Simulation summary

When Cl substituting for Te (next to 3 Ta) in TaW3S6Te2 (P3m1) (1 in 6) is calculated with PBE+D3(BJ), the length of lattice vector a is 3.237 Å, the c is 25.18 Å, the ⟨d<sub>NN</sub>⟩ (dopant site, 3-fold coordination) is 2.471 Å and the relative variation of the volume per atom is -0.114 %.